Task: estimate the r2SCAN+rVV10 result for C18H15ClN2O2 [P-1].
Answer: average Bader volume per C atom 9.5 Å3, average Bader volume per H atom 6.5 Å3, average Bader volume per O atom 17.7 Å3, average Bader volume per N atom 11.3 Å3 and average Bader volume per Cl atom 30.3 Å3

Task: estimate the DFT (r2SCAN) result for orthorhombic SrMg2CrN4 [Pmn2_1, No. 31].
Answer: average Bader volume per Sr atom 17.5 Å3, average Bader volume per Mg atom 5.5 Å3, average Bader volume per Cr atom 7.7 Å3 and average Bader volume per N atom 18.2 Å3

Q: What does DFT (r2SCAN) give for cubic ordered Ta0.5Nb0.5Fe [Fm-3m, No. 225]?
A: The average Bader volume per Ta atom is 15.2 Å3, the average Bader volume per Nb atom is 14.2 Å3 and the average Bader volume per Fe atom is 14.3 Å3.

Task: estimate the r2SCAN+rVV10 result for orthorhombic ordered Mg0.5Hg0.5Te [Pmn2_1, No. 31].
Answer: average Bader volume per Mg atom 7.7 Å3, average Bader volume per Hg atom 29.7 Å3 and average Bader volume per Te atom 49.4 Å3

Q: What does DFT (r2SCAN) give for double perovskite La2MgSnO6?
A: The average Bader volume per La atom is 17.9 Å3, the average Bader volume per Mg atom is 4.5 Å3, the average Bader volume per Sn atom is 9.5 Å3 and the average Bader volume per O atom is 13.3 Å3.

Q: What does DFT (r2SCAN) give for orthorhombic SrCoPdAl5 [Imm2, No. 44]?
A: The average Bader volume per Sr atom is 18.9 Å3, the average Bader volume per Co atom is 31.4 Å3, the average Bader volume per Pd atom is 34.0 Å3 and the average Bader volume per Al atom is 12.2 Å3.

Task: estimate the r2SCAN+U result for orthorhombic Ca2LaCu2GaO7 [Ima2, No. 46].
Answer: average Bader volume per Ca atom 12.3 Å3, average Bader volume per La atom 17.1 Å3, average Bader volume per Cu atom 10.0 Å3, average Bader volume per Ga atom 9.2 Å3 and average Bader volume per O atom 13.7 Å3

Q: What does r2SCAN+U give for Cs2NpO2Cl4 [C2/m]?
A: The average Bader volume per Cs atom is 38.3 Å3, the average Bader volume per Np atom is 15.9 Å3, the average Bader volume per O atom is 19.5 Å3 and the average Bader volume per Cl atom is 33.6 Å3.

Q: What does DFT (r2SCAN) give for hexagonal KLu3F10 [P6_3mc, No. 186]?
A: The average Bader volume per K atom is 19.1 Å3, the average Bader volume per Lu atom is 11.1 Å3 and the average Bader volume per F atom is 13.0 Å3.

Q: What does DFT (r2SCAN) give for hexagonal LaCu2Ga [P6_3/mmc, No. 194]?
A: The average Bader volume per La atom is 24.4 Å3, the average Bader volume per Cu atom is 17.0 Å3 and the average Bader volume per Ga atom is 19.7 Å3.

Q: What does r2SCAN+rVV10 give for monoclinic C12H17NO6 [P2_1, No. 4]?
A: The average Bader volume per C atom is 8.7 Å3, the average Bader volume per H atom is 4.9 Å3, the average Bader volume per O atom is 16.3 Å3 and the average Bader volume per N atom is 12.4 Å3.

Task: estimate the r2SCAN+rVV10 result for trigonal Ge5As2Te8 [P-3m1, No. 164].
Answer: average Bader volume per Ge atom 19.8 Å3, average Bader volume per As atom 21.2 Å3 and average Bader volume per Te atom 32.7 Å3

Q: What does r2SCAN+rVV10 give for orthorhombic In5Bi6 [Immm, No. 71]?
A: The average Bader volume per In atom is 26.1 Å3 and the average Bader volume per Bi atom is 33.1 Å3.

Q: What does r2SCAN+U give for monoclinic YMn2AlO2(BO3)2 [Pc, No. 7]?
A: The average Bader volume per Y atom is 11.9 Å3, the average Bader volume per Mn atom is 10.2 Å3, the average Bader volume per Al atom is 3.6 Å3, the average Bader volume per B atom is 1.6 Å3 and the average Bader volume per O atom is 14.0 Å3.

Task: estimate the DFT (r2SCAN) result for cubic YScNiRu [F-43m, No. 216].
Answer: average Bader volume per Y atom 14.2 Å3, average Bader volume per Sc atom 11.1 Å3, average Bader volume per Ni atom 19.6 Å3 and average Bader volume per Ru atom 25.9 Å3

Q: What does r2SCAN+rVV10 give for LaGaSe3 [C2/m]?
A: The average Bader volume per La atom is 22.5 Å3, the average Bader volume per Ga atom is 14.1 Å3 and the average Bader volume per Se atom is 31.7 Å3.